We ran HSE06 on the magnesium-sulfur pair (Mg_Si–S_C) in 4H-carborundum (4H polytype, charge +1, spin 1/2, on the quasi-cubic site of C and the quasi-cubic site of Si, about C1 symmetry, nucleus: S with 3 Si at 2.16 to 2.17 Å and 1 Mg at 2.36 Å, part of the defect, 3.29 Å from the atom with the most spin) and found that its ³³S quadrupolar coupling constant C_Q is 12.4 MHz, its EFG asymmetry parameter η is 0.09, its Voronoi spin population of the atom is 0.005 electrons, its PAW-sphere s spin population of the atom is -0.001 electrons, its spin-up minus spin-down p occupation in the atom's PAW sphere is 0.002 electrons and its integrated d spin density inside the atomic PAW sphere is 0.001 electrons.
When the sulfur-silicon pair (S_C–Si_C) in cubic diamond (carbon) (charge -1, spin 1/2, about Cs symmetry, nucleus: S with 3 C at 1.72 to 1.97 Å and 1 Si at 1.93 Å, part of the defect, 1.97 Å from the atom with the most spin) is calculated with HSE06, the ³³S quadrupolar coupling constant C_Q is -21.1 MHz, the EFG asymmetry parameter η is 0.31, the Voronoi spin population of the atom is 0.250 electrons, the PAW-sphere s spin population of the atom is 0.030 electrons, the spin-up minus spin-down p occupation in the atom's PAW sphere is 0.141 electrons and the integrated d spin density inside the atomic PAW sphere is 0.035 electrons.
When the sulfur-scandium pair (S_N–Sc_Al) in w-aluminium nitride (charge 0, spin 1/2, about Cs symmetry, nucleus: S with 3 Al at 2.19 Å and 1 Sc at 2.39 Å, part of the defect, 2.39 Å from the atom with the most spin) is calculated with PBEsol on HSE06 geometries, the ³³S quadrupolar coupling constant C_Q is 4.11 MHz and the Voronoi spin population of the atom is 0.072 electrons.
We ran DD-PBE0 on HSE06 geometries on O on P's site next to S on P's site in zinc-blende InP in F-43m (charge +1, spin 1/2, about Cs symmetry, nucleus: S with 4 In at 2.63 to 2.72 Å, part of the defect, 2.72 Å from the atom with the most spin) (remark: this charge is never the stable one) and found that its ³³S quadrupolar coupling constant C_Q is 2.57 MHz and its Voronoi spin population of the atom is 0.028 electrons.
We ran HSE06 on the cadmium-sulfur pair (Cd_Ga–S_N) in wurtzite gallium(III) nitride in P63mc, No. 186 (charge +1, spin 1/2, about C1 symmetry, nucleus: S with 3 Ga at 2.22 to 2.24 Å and 1 Cd at 2.40 Å, part of the defect, 3.48 Å from the atom with the most spin) and found that its ³³S quadrupolar coupling constant C_Q is 5.90 MHz, its EFG asymmetry parameter η is 0.29, its Voronoi spin population of the atom is 0.019 electrons and its spin-up minus spin-down p occupation in the atom's PAW sphere is 0.015 electrons.
When the platinum-sulfur pair (Pt_Si–S_Si) in diamond cubic elemental silicon in Fd-3m, No. 227 (charge -1, spin 1/2, about Cs symmetry, nucleus: S with 2 Si at 2.20 Å and 1 Pt at 2.40 Å, part of the defect, 2.4 Å from the atom with the most spin) is calculated with DD-PBE0 on HSE06 geometries (remark: this charge is never the stable one), the ³³S quadrupolar coupling constant C_Q is 19.4 MHz and the Voronoi spin population of the atom is 0.021 electrons.
When the barium-sulfur pair (Ba_Hf–S_O) in baddeleyite-type hafnium dioxide (charge -1, spin 1/2, on the O site with 3 Hf at a mean 2.08 Å, about C1 symmetry, nucleus: S with 2 O at 2.31 to 2.54 Å, 3 Hf at 2.45 to 2.71 Å and 1 Ba at 2.97 Å, part of the defect and with the most spin) is calculated with PBEsol on HSE06 geometries (remark: this charge is never the stable one), the ³³S quadrupolar coupling constant C_Q is -26.8 MHz and the Voronoi spin population of the atom is 0.514 electrons.
We ran r²SCAN on HSE06 geometries on the sulfur-vacancy pair (S_As–V_Ga) in zinc-blende gallium(III) arsenide (charge 0, spin 1, about Cs symmetry, nucleus: S with 3 Ga at 2.37 Å, part of the defect, 4.01 Å from the atom with the most spin) (remark: the ground state is unsure) and found that its ³³S quadrupolar coupling constant C_Q is 18.7 MHz and its Voronoi spin population of the atom is 0.012 electrons.